Simulation summary

clean tungsten (110) surface, ordered monolayer of the sulfonic acid C18H38O3S (R-SO3H → RSO3* + ½ H2, R = octadecyl), areal density 3.54 nm⁻², 1-molecule supercell / rev-vdW-DF2 (remark: this kind of calculation missed its lab check; such tilts were far too large) / tilt angle of the tails relative to the surface normal: 52 degrees
N substituting for O, with H added, near the a-Al₂O₃/a-InGa₃Zn₂O₈ interface, 2.5 Å deep in a-InGa₃Zn₂O₈, measured from interface 1 / DFT (r2SCAN) (remark: one site in one model; includes a wider rearrangement of the stack; not checked against measurements) / Eb(H) at constant q = 0 (vs. free H atom, Eb > 0 means bound): 4.62 eV / detachment energy of hydrogen as a free atom when the Fermi level lies at the conduction band edge of amorphous InGa₃Zn₂O₈: 3.69 eV